Computed values

| Compound | Space group | System | Theory | Remark | Incompressibility [GPa] |
|---|---|---|---|---|---|
| Ca₄BiTe₂Br | P2 | - | PET-OMat-S+D3(BJ) (machine-learned potential) | - | 38 |
| Cr3Co | Pm-3n | - | PET-OMat-S (machine-learned potential) | - | 223 |
| FeMnAl₂ | P4/mmm | - | GGA-PBEsol | - | 167 |
| Ti₂WGe₂ | P4/mbm | - | GGA-PBEsol | - | 180 |
| calcium metatantalate | P4/mmm | constrained to the SrTa₂O₆ lattice | r²SCAN | - | 200 |
| YZr₂Co₄Zn | R3̄m | - | MACE-MPA-0 (machine-learned potential) | doubtful: it relaxed to a cell whose proportions differ from the given one's by over 8% | 117 |
| Sc₂CuAgO₄ | P6̄m2 | - | MACE-MPA-0 (machine-learned potential) | - | 124 |
| L12 Au₃Cu | - | - | HSE | - | 142 |
| Y₃Ni₄Si₄ | Immm | - | MACE-MPA-0 (machine-learned potential) | - | 121 |
| PdNi₃Ge₂ | P4mm | - | PET-OMat-S (machine-learned potential) | - | 162 |
| MnPd₄Cu | P1̄ | - | MACE-MPA-0 (machine-learned potential) | - | 142 |
| HgCdSeTe | Pmn2₁ | - | SevenNet-l3i5 (machine-learned potential) | - | 37 |
| Cu₃Ga | Pm3̄m | - | HISS | - | 128 |
| CoAgRu₆ | P2/m | - | SevenNet-l3i5 (machine-learned potential) | - | 235 |
| RbRuF6 | R-3m | - | GGA-PBEsol | - | 17 |
| Fe₆IrGa | R3̄m | - | r²SCAN | - | 180 |